Formula; Space group; System; measured; Theory; Surface energy γ [J m-2]
Mg2SiO4; Fddd; (010) surface, 4.7 Å film; -; MACE-MPA-0+D3(BJ) (machine-learned potential); 1.0
orthorhombic Al2NbNiRu2(010) surface; No. 38; slab thickness = 4.2 Å; -; PBEsol; 2.3
monoclinic AgHgRbTe2(100) surface; No. 12; slab thickness = 6.9 Å; -; r2SCAN; 0.2
wurtzite CdO(11-20) surface; No. 186; slab thickness = 14.5 Å; CdO (Fm-3m): mean surface energy 0.5 J/m² (rough surface enthalpy from heat of dissolution of powder, heat of solution calorimetry); HSE06; 0.8